Formula; System; Theory; Remark; Potential energy U, with U = 0 for the slab at rest and the projectile infinitely far away [eV]
bare (110) face of Mo; one impact of a neutral 25 eV Cl atom, incident along the normal, on a line that passes 0.87 Å from Mo at the top and 0.84 Å from Mo 2.1 Å below the top, slab at 0 K, at the moment of the greatest force on the projectile; r²SCAN; "not checked against measurements; one trajectory, not a mean"; 11.38
amorphous SiO2 surface with a free OH density of 1.4 nm⁻²; one impact of a neutral 5 eV H atom, incident along the normal, aimed at a point 0.1 Å from the highest Si atom, on a line that passes 1.28 Å from O at the top and 1.96 Å from H 0.1 Å above the top, slab at 0 K, at the moment of the greatest force on the projectile; r²SCAN; "not checked against measurements; one trajectory, not a mean; a learned potential made the glass"; 4.40
bare (111) face of Pt; one impact of a neutral 14.3 eV Xe atom, polar angle of incidence 45°, impact parameters of 1.72 Å and 1.99 Å with respect to two first-layer Pt atoms, surface temperature 0 K, evaluated when the force on the projectile peaks; r²SCAN+rVV10 on r²SCAN geometries; "not checked against measurements; one trajectory, not a mean"; 3.42
bare (100) face of W; one impact of a neutral 25 eV He atom, incident along the normal, on a line that passes 0.81 Å from W at the top and 1.67 Å from W 1.5 Å below the top, slab at 0 K, at the moment of the greatest force on the projectile; RPBE on r²SCAN geometries; "not checked against measurements; one trajectory, not a mean"; 22.17
graphite cut parallel to the (0001) plane; one impact of a neutral 5 eV Ar atom, polar angle of incidence 45°, impact parameters of 1.47 Å and 0.92 Å with respect to two first-layer C atoms, surface temperature 0 K, evaluated when the force on the projectile peaks; RPBE on r²SCAN geometries; "not checked against measurements; one trajectory, not a mean"; 2.13
bare Si0.5Ge0.5(100), with buckled dimers (p(2×2)); one impact of a neutral 50 eV Ar atom, incident at 75° from the normal, on a line that passes 1.98 Å from Ge at the top and 1.95 Å from Si 0.9 Å below the top, slab at 0 K, at the moment of the greatest force on the projectile; HSE06 on r²SCAN geometries; "not checked against measurements; one trajectory, not a mean"; 4.21
Si3N4 (amorphous, with F and NH, rearranged); one impact of a neutral 25 eV Ar atom, incident along the normal, aimed at a point 0.1 Å from the middle of the widest gap between the top atoms, on a line that passes 0.24 Å from H 1.7 Å below the top and 0.37 Å from N 2.5 Å below the top, slab at 0 K, at the moment of the greatest force on the projectile; r²SCAN; "not checked against measurements; one trajectory, not a mean; a learned potential made the glass"; 8.23
chlorinated monoclinic HfO2(-111), with 2.3 terminal Cl and 6.9 bridging Cl per nm²; one impact of a neutral 25 eV Ar atom, incident along the normal, on a line that passes 0.48 Å from Cl 1.1 Å above the top and 1.72 Å from Hf 0.6 Å below the top, slab at 0 K, at the moment of the greatest force on the projectile; PBEsol on r²SCAN geometries; "not checked against measurements; one trajectory, not a mean"; 10.84
p(2×2)-reconstructed clean Si(100) with buckled dimers; one impact of a neutral 25 eV Cl atom, normal incidence, aimed 0.1 Å from the topmost Si atom, impact parameters 0.10 Å to top-layer Si and 1.82 Å to Si lying 1.4 Å below the top, slab temperature 0 K, at maximum force on the projectile; r²SCAN+rVV10 on r²SCAN geometries; "not checked against measurements; one trajectory, not a mean"; 9.34
bare (111) face of Cu; one impact of a neutral 25 eV Ne atom, normal incidence, aimed 0.1 Å from the topmost Cu atom, impact parameters 0.10 Å to top-layer Cu and 1.36 Å to Cu lying 2.1 Å below the top, slab temperature 0 K, at maximum force on the projectile; r²SCAN; "not checked against measurements; the pseudopotentials make the closest collision's repulsion too low; one trajectory, not a mean"; 19.23
p(2×2)-reconstructed clean Ge(100) with buckled dimers; one impact of a neutral 25 eV Ar atom, incident along the normal, on a line that passes 0.78 Å from Ge 3.0 Å below the top and 1.28 Å from Ge 4.4 Å below the top, slab at 0 K, at the moment of the greatest force on the projectile; r²SCAN; "not checked against measurements; one trajectory, not a mean"; 13.42